{"compound": "Zn4BeS3Te2", "space_group": "No. 160", "system": "Ag_Zn (site 3 of 4), 25% Ag doping", "method": "HSE06", "theoretical energy separation between the highest filled and lowest empty states [eV]": 0.000}
{"compound": "Pt2Sn2TiSe10", "space_group": "No. 156", "method": "HISS", "theoretical energy separation between the highest filled and lowest empty states [eV]": 0.178}
{"compound": "CZTSe", "space_group": "No. 121", "system": "Te_Cu, substitution level 1/8", "method": "HSE06", "remark": "doubtful: a missing or small moment may come from starting with too little spin, or none", "theoretical energy separation between the highest filled and lowest empty states [eV]": 0.000}
{"compound": "Zr6O11", "space_group": "No. 25", "method": "CAM-B3LYP", "theoretical energy separation between the highest filled and lowest empty states [eV]": 3.871}
{"compound": "double perovskite RuNiLa2O6", "system": "Fe_Ni, substitution level 1/4", "method": "PBE0", "remark": "doubtful: the k-mesh, or the interpolation on it, may be too coarse", "theoretical energy separation between the highest filled and lowest empty states [eV]": 0.399}
{"compound": "Cd2Mg2S3Te", "space_group": "No. 160", "system": "Bi_Te, substitution level 1/4", "method": "HSE06", "theoretical energy separation between the highest filled and lowest empty states [eV]": 0.000}
{"compound": "α-molybdenum ditelluride", "system": "Ag_Mo, substitution level 1/8", "method": "r2SCAN+rVV10", "remark": "doubtful: the moment doesn't fit the electron count, so bands are partly filled on this k-mesh", "theoretical energy separation between the highest filled and lowest empty states [eV]": 0.000}
{"compound": "HgCd5Se4Te2", "space_group": "No. 8", "system": "Bi_Te (next to 3 Cd and 1 Hg), substitution level 1/6", "method": "PBEsol", "theoretical energy separation between the highest filled and lowest empty states [eV]": 0.000}